compound; symmetry; theory; calculated band gap [eV]; lab value
HgRh2S4; Fd-3m; r2SCAN meta-GGA; 0.86; -
MgSe; I4/m; HSE06 hybrid DFT; 2.59; MgSe (zinc blende, F-43m): band gap 4.05 eV (300 K)
Cd₂ZnBeTe₄; Pc; GGA-PBEsol; 1.39; -
CaSnSe₂; R3̄m; HSE06 hybrid DFT; 1.44; -